Computed values

When an O atom (bonded to 2 In and 1 Ga; 2.58 Å from the defect) at an O vacancy (charge +2; the missing O was bonded to 4 In and 1 Ga; nearest metals Ga at 2.2 Å, In at 2.2 Å, In at 2.4 Å, In at 2.5 Å and In at 2.6 Å) in amorphous indium-gallium oxide (3:1 In:Ga) is calculated with LAK on r2SCAN geometries (remark: such values missed their lab check; a learned potential made the glass; includes a lasting rearrangement of the glass), the quadrupole coupling C_Q of ¹⁷O is 4.36 MHz.

We ran DFT (r2SCAN) on an O atom (bonded to 1 In and 2 Zn at 1.87 to 2.02 Å) in low-density amorphous structure of InGaZnO4 at 5.24 grams per cubic centimetre (defect-free quenched configuration #3) (remark: such values missed their lab check; a learned potential made the glass) and found that its quadrupole coupling C_Q of ¹⁷O is 5.31 MHz and its field-gradient asymmetry η is 0.56.